Computed values

At the DFT-HSE06 level, the La-H pair (La_Hf–H_i) in zircon-type HfSiO4 (charge -1, spin 1/2, about C1 symmetry, nucleus: O with 1 Si at 1.61 Å, 1 Hf at 2.11 Å and 1 La at 2.34 Å, 2.0 Å from the atom with the most spin) (remark: this charge is never the stable one) shows an isotropic ¹⁷O hyperfine coupling a of -54.0 MHz, an axial ¹⁷O hyperfine coupling b (A∥ = a + 2b) of -12.0 MHz, a quadrupole coupling eQVzz/h of ¹⁷O of -3.15 MHz, a field-gradient asymmetry η of 0.19, a net spin on the atom (in its Voronoi cell) of 0.068 electrons and a net s spin on the atom (in its PAW sphere) of 0.006 electrons. According to DFT-r2SCAN, Li incorporated on the Zn sublattice (Li_Zn) in InGaZnO4 (P2/m, No. 10) (row-ordered Ga/Zn, charge state -1, Cs symmetry) has a mean distance from Li to 4 O neighbours (for the defect's Li) of 1.981 Å and a net spin moment of 0 μB. At the r2SCAN+rVV10 level, the reaction Sn-O + NH3 → Sn-NH2 + H-O of one molecule with one Sn-O bond in vitreous SnO2 (local geometry of one bond selected for a low transition state: length 2.01 Å, Sn–O–Sn angles involving it 132° and 138°, 6 O nearest neighbours at the attacked Sn, 3 Sn at the leaving O) (remark: barely checked against measurements; a learned potential made the glass; other bonds change too; probably about 0.2 eV too low, to judge by coupled cluster on molecules; the search is unsure in glasses with a metal; the attacked bond doesn't fully break) shows a transition-state energy (relative to the free gas and the empty glass) of 0.03 eV. According to r2SCAN with HSE06 band edges, Sr incorporated on the Y sublattice (Sr_Y) in cubic Y2O3 (Ia-3, No. 206) (site 8a, first coordination shell 6 × O, average site–O distance 2.28 Å) (remark: this method missed its lab check) has a highest stable charge of 1 e. At the r2SCAN+rVV10 level, the reaction N-H* + TaCl5 → N-TaCl4* + HCl (first ligand exchange) on β-Si3N4(0001) with 6.0 NH2 and 6.0 NH per nm² (1.50 nm² cell) shows a zero-point correction to the adsorption energy before reaction of 0.05 eV. According to DFT-r2SCAN, dissolved Hf in TaN (P-6m2) (rich limits set by the pure elements or spontaneous vacancies, ignoring other compounds) (remark: this method missed its lab check) has an equilibrium activation energy of diffusion by Ta vacancies, from its most stable site (Ta-rich) of 7.24 eV and an equilibrium activation energy of diffusion by Ta vacancies, from its most stable site (N-rich) of 4.58 eV. At the PBE0-D3(BJ)/SMD//B3LYP-D4 level, the aqueous cleavage of the Si-N bond of Si(OH)3-NHSiH3 (a cluster model of silicon nitride) by F⁻ (2 further explicit waters, etchant at 1 mol/L, associative path) (remark: this method missed its lab check; the change with temperature is unreliable; ωB97M-V's Si-N barriers are far below those from measured etch rates) shows a log10 of the Eyring rate per bond in s⁻¹ (80 °C, 1 mol/L of etchant) of 3.8. According to LAK on r2SCAN geometries, an O atom (bonded to 2 In and 2 Ga; 3.29 Å from the defect) at an O vacancy holding one H (charge -1; as H on metal; the missing O was bonded to 2 In and 1 Ga; nearest metals In at 1.6 Å, Ga at 1.8 Å, In at 2.5 Å, Ga at 3.1 Å and Ga at 3.3 Å) in amorphous In-Ga mixed oxide with a molar In-to-Ga ratio of 1:2 (remark: such values missed their lab check; a learned potential made the glass; metals trap two of the electrons, and in HSE06 such forms are almost never as stable as charge +1) has a quadrupole coupling C_Q of ¹⁷O of 1.43 MHz. According to r2SCAN+rVV10//rev-vdW-DF2, the dissociation of adsorbed SiH2Br2 into adsorbed SiH2Br and adsorbed Br on the Si-terminated (021) surface of ZrSi2 (c < a < b setting) (remark: the same calculation in rev-vdW-DF2 missed its lab check; the saddle is mainly another motion than the bond's breaking) has an activation barrier from the adsorbed reactant of 0.21 eV and an energy of the transition state relative to the gas-phase reactant of -0.32 eV. At the DFT-PBEsol level, the SnS-type SnSiSSe monolayer with an upper Si–S sublayer and a lower Sn–Se sublayer (homogeneous switching at fixed cell) (remark: not checked against measurements; the gap closes away from the polar form, so it's sensitive to the k-mesh) shows a switching barrier of 543.18 meV per 4-atom cell. At the LAK on r2SCAN geometries level, an O atom (bonded to 2 Ga and 1 Zn; 3.23 Å from the defect) at an O vacancy with one H 3.6 Å away (charge -1; as H on metal; the missing O was bonded to 1 Ga and 3 Zn; the metals nearest to the vacant site are Zn at 1.2 Å, Ga at 1.6 Å, Zn at 2.4 Å, Ga at 3.0 Å and Ga at 3.5 Å) in amorphous In-Ga-Zn-O (In:Ga:Zn = 1:3:2) (remark: such values missed their lab check; a learned potential made the glass; metals trap two of the electrons, and in HSE06 such forms are almost never as stable as charge +1; the sign means little, as η is near 1) shows a quadrupole coupling C_Q of ¹⁷O of -5.12 MHz. According to PBE0-D3(BJ) on r2SCAN+rVV10 geometries, the reaction Si-H + HCl → Si-Cl + H2 of one molecule with one Si-H bond in Si46N32C26H28 model of a-SiCN:H at 21 at% H (attack at Si bearing 1 H and 3 C, leaving H attached to 1 Si, at one 1.49 Å bond selected for a low-energy TS) (remark: not checked against measurements; the glass is a bond-switching model; this glass's gap and easiest reactions may be those of defects) has an energy of the molecule beside the bond before it reacts (relative to the free gas and the empty glass) of -0.31 eV.